First-principles data

bare Mo(110) versus α-cristobalite SiO2(101) with 4.9 NH2 per nm², initial uptake of MoCl5 with no inhibitor, p_precursor = 10 Pa
functional: transition-state theory on optB88-vdW//r²SCAN+rVV10 (no better than guessing on published processes)
remark: r2SCAN+rVV10 missed its lab check on sticking probabilities; first steps on ideal surfaces, not a film's selectivity; the slab has a lower form; this approach missed its lab check on selectivity; uptake on Mo(110) may be too high
log10 of the uptake rate on Mo(110) over that on aminated cristobalite (250 °C): 0.0
log10 of the uptake rate on Mo(110) over that on aminated cristobalite (400 °C): 0.0
log10 of the uptake rate on Mo(110) over that on aminated cristobalite (550 °C): 0.1